first activated complex in the wet oxidation of the Si-Ge bond of SiGe cluster SiH$_2$(GeH$_3$)-GeH$_3$ by HO$_2$⁻ in aqueous solution, 1 further explicit water, etchant at 1 mol/L, multistep oxidation; at this point: Si-O forms
functional: B3LYP-D4/C-PCM
r(Si–Ge_leaving): 2.384 Å
magnitude of the unstable-mode frequency: 66 cm⁻¹
r(Si–O, forming): 2.536 Å
angle between the forming bond and the leaving-group bond: 76 °

TS2, oxidation of Si-Ge by H$_2$SO$_5$ in water, cluster Si(GeH$_3$)$_2$(OH)-GeH$_3$ (model of SiGe), 3 further explicit waters, etchant at 1 mol/L, its parts already together, multistep oxidation; at this point: Ge-O forms, Si-Ge breaks, O-O breaks and 2 H transfers
functional: B3LYP-D4/C-PCM
r(Si–Ge_leaving): 2.461 Å
magnitude of the unstable-mode frequency: 348 cm⁻¹